Simulation summary

| compound | system | theory | remark | result |
|---|---|---|---|---|
| free-standing wurtzite (P6_3mc) AlN(10-10) slab with 6 cation layers | 3×2 cell, bare | r²SCAN+rVV10 | not checked against measurements | average bond distance in metal layer 1 counting inward from the surface (mean of top and bottom) 1.840 Å; average bond distance in metal layer 2 counting inward from the surface (mean of top and bottom) 1.888 Å; average bond distance in metal layer 3 counting inward from the surface (mean of top and bottom) 1.887 Å |
| a free-standing (001) film of 12 cation layers cut from polar orthorhombic (Pca21) ZrO2 | polar axis c, 1×2 cell, with 1 × (O²⁻ added on the positive face and O²⁻ taken off on the negative face) per 53 Å² cell | r²SCAN+rVV10 | not checked against measurements | average bond length d_avg in cation layer 1 counted from the face on the positive side of the polarization 2.046 Å; average bond length d_avg in cation layer 2 counted from the face on the positive side of the polarization 2.142 Å; average bond length d_avg in cation layer 3 counted from the face on the positive side of the polarization 2.156 Å; average bond length d_avg in cation layer 4 counted from the face on the positive side of the polarization 2.149 Å; average bond length d_avg in cation layer 5 counted from the face on the positive side of the polarization 2.149 Å; average bond length d_avg in cation layer 6 counted from the face on the positive side of the polarization 2.149 Å |
| a free-standing (001) film of 6 cation layers cut from monoclinic (P21/c) HfO2 | with 4 H2O taken up on each face per 26 Å² cell | r²SCAN+rVV10 | not checked against measurements | average bond distance in metal layer 1 counting inward from the surface (mean of top and bottom) 2.126 Å; average bond distance in metal layer 2 counting inward from the surface (mean of top and bottom) 2.124 Å; average bond distance in metal layer 3 counting inward from the surface (mean of top and bottom) 2.125 Å |
| a free-standing (100) film of 6 cation layers cut from rutile (P42/mnm) TiO2 | 2×2 cell, with 3 H2O taken up on each face per 54 Å² cell | r²SCAN+rVV10 | not checked against measurements | average bond distance in metal layer 1 counting inward from the surface (mean of top and bottom) 1.923 Å; average bond distance in metal layer 2 counting inward from the surface (mean of top and bottom) 1.945 Å; average bond distance in metal layer 3 counting inward from the surface (mean of top and bottom) 1.950 Å |
| free-standing (110) slab of polar orthorhombic (Pca21) Hf₀.₅Zr₀.₅O₂ with 6 cation layers | polar axis c, Hf and Zr in alternate planes, bare | r²SCAN+rVV10 | not checked against measurements | average bond distance in metal layer 1 counting inward from the surface (mean of top and bottom) 2.068 Å; average bond distance in metal layer 2 counting inward from the surface (mean of top and bottom) 2.131 Å; average bond distance in metal layer 3 counting inward from the surface (mean of top and bottom) 2.136 Å |
| free-standing (-201) nanosheet of β-Ga₂O₃ (C2/m) containing 6 layers of cations | indexed on a 12.2 × 3.0 × 5.8 Å cell, 2×1 cell, with 1 × (3 O replaced by 2 N) on each face per 45 Å² cell | r²SCAN+rVV10 | not checked against measurements | average bond distance in metal layer 1 counting inward from the surface (mean of top and bottom) 1.922 Å; average bond distance in metal layer 2 counting inward from the surface (mean of top and bottom) 1.894 Å; average bond distance in metal layer 3 counting inward from the surface (mean of top and bottom) 1.935 Å |
| 2-cation-layer free-standing (-201) slab of C2/m θ-Al₂O₃ | indexed on a 11.8 × 2.9 × 5.6 Å cell, bare | r²SCAN+rVV10 | not checked against measurements; the film left that phase as it relaxed, and what it became depends on the search | avg. bond length (cation layer no. 1 from the higher-vacuum-level surface) 1.808 Å; avg. bond length (cation layer no. 2 from the higher-vacuum-level surface) 1.828 Å |
| unsupported (100) slab of rutile SnO₂ (space group P42/mnm) containing 6 cation layers | 2×1 cell, with 2 HCl taken up on each face per 30 Å² cell | r²SCAN+rVV10 | not checked against measurements | average bond distance in metal layer 1 counting inward from the surface (mean of top and bottom) 2.127 Å; average bond distance in metal layer 2 counting inward from the surface (mean of top and bottom) 2.063 Å; average bond distance in metal layer 3 counting inward from the surface (mean of top and bottom) 2.062 Å |
| free-standing wurtzite (P6_3mc) ZnO(10-10) slab with 6 cation layers | 2×1 cell, with 2 NH3 taken up on each face per 34 Å² cell | r²SCAN+rVV10 | not checked against measurements | average bond distance in metal layer 1 counting inward from the surface (mean of top and bottom) 1.976 Å; average bond distance in metal layer 2 counting inward from the surface (mean of top and bottom) 1.970 Å; average bond distance in metal layer 3 counting inward from the surface (mean of top and bottom) 1.969 Å |
| unsupported 8-cation-layer slab model of the (110) surface of cubic fluorite CeO₂ (Fm-3m) | with 2 HF taken up on each face per 42 Å² cell | r²SCAN+rVV10 | not checked against measurements; sensitive to the arrangement of H | avg. bond length (cation layer no. 1 from the higher-vacuum-level surface) 2.258 Å; avg. bond length (cation layer no. 2 from the higher-vacuum-level surface) 2.345 Å; avg. bond length (cation layer no. 3 from the higher-vacuum-level surface) 2.352 Å; avg. bond length (cation layer no. 4 from the higher-vacuum-level surface) 2.348 Å; avg. bond length (cation layer no. 5 from the higher-vacuum-level surface) 2.350 Å; avg. bond length (cation layer no. 6 from the higher-vacuum-level surface) 2.350 Å |
| a free-standing (100) film of 8 cation layers cut from rock salt (Fm-3m) MgO | bare | r²SCAN+rVV10 | not checked against measurements | average bond distance in metal layer 1 counting inward from the surface (mean of top and bottom) 2.090 Å; average bond distance in metal layer 2 counting inward from the surface (mean of top and bottom) 2.097 Å; average bond distance in metal layer 3 counting inward from the surface (mean of top and bottom) 2.092 Å; average bond distance in metal layer 4 counting inward from the surface (mean of top and bottom) 2.093 Å |